First-principles data

- dimagnesium silicate (Mg2SiO4) in P-3m1: DFT-PBEsol low-frequency dielectric constant 7.7; vs experimental value: Mg2SiO4 (Pnma): static permittivity 6.22
- rock-salt KBr in Fm-3m, +3% uniaxial strain along [111]: DFT-PBEsol low-frequency dielectric constant 5.4; vs experimental value: unstrained KBr (Fm-3m): static permittivity 4.81